DFT results

Crystal; Space group; System; Functional; Remark; Formation energy [eV per atom]
RhAg6Au2; Immm; -; r2SCAN; -; 0.03
WNb₂S₅Se; Cm, No. 8; -; rVV10; -; -1.01
Zr₃C₂O; C2/m, No. 12; -; PBEsol; -; -1.62
NbHf₅C₃; P31m, No. 157; -; HSE06; -; -0.70
CuCo; R3̄m, No. 166; -; LDA; doubtful: it includes the strain energy of another functional's geometry; 0.07
CrRu5Si4; P4/mmm; -; PET-OMat-S (machine-learned potential); not the ground state; -0.50
Mo₂WSe₃Te₃; Cm, No. 8; 2D slab, layer number N = 1; PET-OMat-S+D3(BJ) (machine-learned potential); -; -0.30
Ag₂Pt; P3̄m1, No. 164; -; r2SCAN; -; -0.06
Be₂Ge₂PAs₃; C2, No. 5; -; r2SCAN+D3(BJ)-ATM; doubtful: it includes the strain energy of another functional's geometry; -0.26
BiPdAs; P2₁3, No. 198; -; HSE06; doubtful: it includes the strain energy of another functional's geometry; -0.32
IrBa₂O₃; Immm, No. 71; -; PBEsol; -; -1.99
ZrIrGe; Pnma; -; r2SCAN+rVV10; -; -0.98